Simulation summary

1. AlBN2 (010) surface in No. 26, 20.1-Å-thick slab: PET-OMat-S (machine-learned potential) specific surface energy 2.75 J/m2